{"compound": "silanol-terminated SiO2 (α-cristobalite, (101) face) with 4.9 single ≡Si–OH sites per nm²", "system": "O atom (in Cl3H2HfO3Sn; bonded to H, Sn and Hf) of the adsorbed product of the step Sn-O-H* + HfCl4 → Sn-O-HfCl3* + HCl (earlier: SnCl4 binds at O-H and loses Cl as HCl, then H2O replaces the grafted group's Cl with OH, releasing HCl (three times)), surface coverage 0.61 nm⁻²", "method": "r2SCAN+rVV10", "remark": "the product may have lower forms", "d(O–H) [Å]": 0.96, "d(O–Sn) [Å]": 2.08, "d(O–Hf) [Å]": 2.19, "perpendicular height above the outermost heavy atom of the adsorbate-free substrate [Å]": 2.4}